Computed values

At the r²SCAN level, MnFeAl2 [I4/mmm, #139] shows a shear elastic modulus of 70 GPa and an elastic modulus of 175 GPa. At the r2SCAN+U+rVV10 level, MnFe6In4GaO18 [Pnnm, #58] shows a shear elastic modulus of 73 GPa and an elastic modulus of 195 GPa. According to PBEsol, CrAl15C12 [R3m, #160] has a shear elastic modulus of 95 GPa and an elastic modulus of 238 GPa. At the r²SCAN level, Hf3ZnC2 [P6_3/mmc, #194] shows a shear elastic modulus of 102 GPa and an elastic modulus of 252 GPa. According to r²SCAN, Ti2CrMn [Fm-3m, #225] has a shear elastic modulus of 60 GPa and an elastic modulus of 156 GPa. At the r²SCAN level, CaCu5-type YFe5 [P6/mmm, #191] shows a shear elastic modulus of 60 GPa and an elastic modulus of 155 GPa. At the r²SCAN level, Nb2CN [R-3m, #166] shows a shear elastic modulus of 170 GPa and an elastic modulus of 432 GPa. According to r²SCAN, V2Mn3Ga [P-3m1] has a shear elastic modulus of 76 GPa and an elastic modulus of 177 GPa. According to r2SCAN+U, CuNiF6 [P-1, #2] has a shear elastic modulus of 42 GPa and an elastic modulus of 101 GPa. According to r2SCAN+U, Mo2O3 [R-3c, #167] has a shear elastic modulus of 74 GPa and an elastic modulus of 197 GPa. At the PBEsol level, NiPd6Te [Fm-3m, #225] shows a shear elastic modulus of 39 GPa and an elastic modulus of 109 GPa. According to r2SCAN+rVV10, Na2MgSc2Te5 [P3m1] has a shear elastic modulus of 19 GPa and an elastic modulus of 48 GPa. According to r²SCAN, Hf2Ti3C4 [C2/m, #12] has a shear elastic modulus of 153 GPa and an elastic modulus of 366 GPa. According to r2SCAN+rVV10, MgSe [F-43m, #216] has a shear elastic modulus of 11 GPa and an elastic modulus of 29 GPa. According to r²SCAN, Co2IrAl4 [P4/mmm, #123] has a shear elastic modulus of 93 GPa and an elastic modulus of 233 GPa. At the r²SCAN level, NbMn4P2 [P42/mnm] shows a shear elastic modulus of 92 GPa and an elastic modulus of 230 GPa. At the PBEsol level, Co2PdZn2 [I4/mmm, #139] shows a shear elastic modulus of 63 GPa and an elastic modulus of 169 GPa. At the r²SCAN level, CaIn2 [P63/mmc] shows a shear elastic modulus of 34 GPa and an elastic modulus of 82 GPa. According to r2SCAN+U, Mg5Mo2O8 [P-3, #147] has a shear elastic modulus of 110 GPa and an elastic modulus of 270 GPa. According to r²SCAN, TaWC2 [P6_3/mmc, #194] has a shear elastic modulus of 169.6 GPa and an elastic modulus of 440 GPa. At the r2SCAN+rVV10 level, Fr5InTe4 [P-42m, #111] shows a shear elastic modulus of 3 GPa and an elastic modulus of 9 GPa. At the r²SCAN level, SbAs [P2/m, #10] shows a shear elastic modulus of 17 GPa and an elastic modulus of 44 GPa. At the r2SCAN+rVV10 level, ordered CdTe0.5Se0.5 [I-42d, #122] shows a shear elastic modulus of 14 GPa and an elastic modulus of 38 GPa. According to r2SCAN+rVV10, Te2S6 [P2_1/c, #14] has a shear elastic modulus of 6 GPa and an elastic modulus of 14 GPa.